Calculated properties

r2SCAN+rVV10 with HSE06 band edges gives Cd on W's site in 2H-WS2 [P63/mmc] a highest stable charge state of 0.00 e and a lower limit of the stable charge states of -2 e.